{"compound": "gaseous GeHF", "system": "name: fluorogermylene", "method": "G0W0@ωB97X-D3(BJ)//ωB97X-D3(BJ)", "remark": "not checked against measurements", "binding energy of occupied level 6 counted down from the HOMO, degenerate levels counted once [eV]": 35.7}
{"compound": "gaseous B(OMe)", "system": "name: methoxoboron", "method": "G0W0@ωB97X-D3(BJ)//ωB97X-D3(BJ)", "remark": "not checked against measurements", "binding energy of occupied level 6 counted down from the HOMO, degenerate levels counted once [eV]": 24.6, "binding energy of occupied level 7 counted down from the HOMO, degenerate levels counted once [eV]": 33.4}